First-principles data

H impurity at the coincidence-matched Mo(110)/bilayer-graphene heterointerface, most stable interstitial site, one solute atom per 1.12 nm², matched at 16:22 surface cells, rotated by 6.2°, graphene strained by -0.1% and -2.6%; r2SCAN+rVV10 (remark: not checked against measurements; an idealized interface, with no sites tried inside the graphene); solute trapping energy relative to an interstitial site in bulk Mo, negative if trapped: -1.04 eV